First-principles data

At the PBE+U level, Sr2GdBiO6 in P2_1/c, monoclinic shows a lattice constant a of 5.982 Å, a lattice constant b of 6.130 Å, a lattice constant c of 10.41 Å and a β of the conventional cell of 124.9 °.

According to DFT-PBEsol, PVO3 in P4mm, tetragonal (under 5 GPa) has a lattice constant a of 3.730 Å, a density of 3.891 g/cm³, a mean distance to the nearest neighbour of 1.838 Å and a mean distance from the V site to its 5 nearest neighbours of 1.890 Å.

According to DFT-PBEsol, ordered Mg0.375Zn0.625O in Cm, monoclinic has a lattice constant a of 21.41 Å, a lattice constant b of 3.262 Å, a lattice constant c of 5.633 Å, a density of 4.620 g/cm³, a mean distance to the nearest neighbour of 1.971 Å and a β of the conventional cell of 105.3 °.

According to DFT-r2SCAN, YSc2Ga2N5 in Imm2, orthorhombic (-1.6% strain applied along the [001] axis) has a lattice constant a of 3.158 Å, a lattice constant b of 4.618 Å, a lattice constant c of 15.51 Å, a density of 5.700 g/cm³, a mean distance to the nearest neighbour of 2.166 Å and a shortest distance from Y to its first shell of neighbours of 2.280 Å.

According to DFT-PBEsol, CsW3O9 in P6/mmm, hexagonal (under 2.5 GPa) has a lattice constant a of 7.388 Å, a lattice constant c of 3.813 Å, a density of 7.633 g/cm³, a mean distance to the nearest neighbour of 2.017 Å, a shortest distance from Cs to its first shell of neighbours of 3.307 Å and a longest distance from Cs to its first shell of neighbours of 4.157 Å.

At the rev-vdW-DF2 level, Ge2BiSb3Te8 in R3m, rhombohedral shows a lattice constant a of 4.301 Å, a lattice constant c of 82.63 Å, a density of 6.550 g/cm³ and a mean distance to the nearest neighbour of 3.007 Å.

At the DFT-r2SCAN level, VWGe2Si2 in P4/mmm, tetragonal (+1% equibiaxial strain in (001)) shows a lattice constant a of 3.265 Å, a lattice constant c of 7.927 Å, a density of 8.571 g/cm³, a mean distance to the nearest neighbour of 2.559 Å, a shortest distance from Ge to its first shell of neighbours of 2.590 Å and a longest distance from Ge to its first shell of neighbours of 2.748 Å.

According to DFT-PBE, Ca3Hg3As2P in P-6, hexagonal has a lattice constant a of 7.725 Å, a lattice constant c of 4.249 Å, a density of 6.827 g/cm³ and a mean distance to the nearest neighbour of 2.971 Å.

According to rev-vdW-DF2, h-BN (+2% strain applied along the [1-100] axis) has a lattice constant a of 2.545 Å, a lattice constant c of 6.554 Å, a density of 2.269 g/cm³, a mean distance to the nearest neighbour of 1.455 Å, a shortest distance from B to its first shell of neighbours of 1.455 Å and a longest distance from B to its first shell of neighbours of 1.472 Å. Measurements on unstrained BN (hexagonal (h-BN), P63/mmc) find a = 2.504, c = 6.666 Å. Measurements on unstrained BN (hexagonal, P63/mmc) find a density of 2.2 g/cm³.

At the PBE+U level, CaNi2V2O8 in R-3, rhombohedral shows a lattice constant a of 5.057 Å and a lattice constant c of 20.93 Å.

At the DFT-PBEsol level, CTi3O8 in R3m, rhombohedral shows a lattice constant a of 5.414 Å, a lattice constant c of 27.92 Å, a density of 1.994 g/cm³ and a mean distance to the nearest neighbour of 1.612 Å.

According to PBE+U, Na2MnC2O6 in P21/c has a lattice constant a of 5.939 Å, a lattice constant b of 8.285 Å, a lattice constant c of 6.570 Å and a β of the conventional cell of 117.4 °.